DFT results

DFT (LDA) gives Fe5Pd2PtNi2 (P4mm) a magnetic moment per atom of 1.64 μB per atom.
DFT (PBE) gives Gd2O2Se (gadolinium oxyselenide) (P-3m1) (-3.6% uniaxial strain along [0001]) a magnetic moment per atom of 2.80 μB per atom.
DFT (PBEsol) gives Cs2RuCl6 (Fm-3m) (+1.5% uniaxial strain along [001]) a magnetic moment per atom of 0.22 μB per atom.
DFT (LDA) gives Ni (nickel) a magnetic moment per atom of 0.61 μB per atom. As measured, Ni (Fm-3m) has a saturation moment per atom of 0.61 μB (fcc, 0 K).
vdW-DF-C09 gives VReS3Te (P3m1) a magnetic moment per atom of 0.11 μB per atom.
vdW-DF-cx gives B2 CoAl (Pm-3m) a magnetic moment per atom of 0.00 μB per atom.
AM05 predicts that Mn2CoNi2 (I4mm) (remark: doubtful) has a magnetic moment per atom of 0.40 μB per atom.
LDA+U predicts that cubic rubidium manganese fluoride (on the lattice of KMnF3) has a magnetic moment per atom of 0.00 μB per atom.
PBEsol+U gives LuVO3 (Pm-3m) (remark: doubtful) a magnetic moment per atom of 0.10 μB per atom.
PBE+D2 gives V3S4Se2 (P-3m1) (+1.5% uniaxial strain along [11-20], other dimensions held) (remark: doubtful) a magnetic moment per atom of 0.08 μB per atom.
DFT (r2SCAN) predicts that Fe3Al (Fm-3m) (at 5 GPa) has a magnetic moment per atom of 1.73 μB per atom. Measurements on Fe3Al (Fm-3m) at ambient pressure find a saturation moment per atom of 1.3 μB.
optB86b-vdW gives MnFeNi2 (Pmmm) (on the lattice of MnFePt2) a magnetic moment per atom of 0.00 μB per atom.
DFT (PBE) gives MnFePtNi (Pmm2) (remark: doubtful) a magnetic moment per atom of 0.00 μB per atom.
DFT (r2SCAN) gives VNbS4 (P2/m) a magnetic moment per atom of 0.27 μB per atom.
DFT (LDA) gives Fe3Co2 (Fmmm) (+1.5% biaxial strain in the (001) plane) a magnetic moment per atom of 2.11 μB per atom.
PW91 predicts that Gd2CuO4 (gadolinium cuprate) (I4/mmm) (on the lattice of Pr2CuO4) has a magnetic moment per atom of 1.99 μB per atom.